DFT results

We ran GFN1-xTB (tight binding) on Mo2WSe6 (Cm, No. 8) (remark: doubtful: it relaxed to a cell whose proportions differ from the given one's by over 8%; without LO-TO splitting) and found that its highest optical phonon frequency at Γ is 301 cm^-1.